Computed values

At the r2SCAN level, a Cl interstitial defect in trigonal ditantalum carbide in P-3m1, trigonal (competing low-energy geometry, Cl_C plus the kicked-out C in an off-lattice position, Cl coordination: 6 Ta + 1 C, d(Cl–nearest ideal C site) = 0.22 Å) shows a minimum Cl-Ta distance of 2.32 angstrom and a minimum Cl-C distance of 2.68 angstrom.